According to r²SCAN, a Zn atom (bonded to 4 O; 2.69 Å from the defect) at interstitial H (charge -1; as a hydroxyl; nearest metals Zn at 2.4 Å, Zn at 2.5 Å, Ga at 2.6 Å, Ga at 2.7 Å and Zn at 2.7 Å) in gallium zinc oxide (amorphous, 1 Ga per 1 Zn) (remark: not checked against measurements; a learned potential made the glass; metals trap two of the electrons; includes a lasting rearrangement of the glass; without the cell's charged background, about 0.2 eV higher per unit of positive charge; with the core hole its sign may differ) has an initial-state Zn 1s binding-energy shift (relative to its element's mean in the defect-free film) of 0.01 eV and an initial-state Zn 1s binding-energy shift (relative to the same atom without the defect) of 0.01 eV. At the r²SCAN level, a Zn atom (bonded to 4 O; 3.86 Å from the defect) at an O vacancy holding one H (charge +1; as H on metal; the missing O was bonded to 2 In and 2 Zn; nearest metals Zn at 1.9 Å, Zn at 1.9 Å, In at 2.1 Å, In at 2.5 Å and Zn at 3.7 Å) in amorphous 3:1:1 indium-gallium-zinc oxide (remark: not checked against measurements; a learned potential made the glass; without the cell's charged background, about 0.2 eV higher per unit of positive charge; with the core hole its sign may differ) shows an initial-state Zn 1s binding-energy shift (relative to its element's mean in the defect-free film) of -0.33 eV and an initial-state Zn 1s binding-energy shift (relative to the same atom without the defect) of 0.00 eV.